DFT results

monoclinic Al2 Cu1 Na1 Te4 (space group C2/m) | r2SCAN+rVV10 | net magnetization: 0.00 μ_B/atom
zinc-blende manganese monosulfide | DFT (r2SCAN) | net magnetization: 0.00 μ_B/atom
hexagonal GST124 (space group R3̄m) | DFT (r2SCAN) | net magnetization: 0.00 μ_B/atom
Pb9Mn3O16 (space group P-4n2) | DFT (r2SCAN) | net magnetization: 0.00 μ_B/atom